Simulation summary

Within WC, Hf4C (space group Pm-3m) (remark: doubtful) is found to have a near-Fermi-level density of states (DOS, window half-width ≈ 0.2 eV) of 1.231 states/eV per atom.
Within HSE06, ZrV3C4 (space group Pm-3m, No. 221) (in the unit cell of TaV3C4) is found to have a near-Fermi-level density of states (DOS, window half-width ≈ 0.2 eV) of 0.387 states/eV per atom.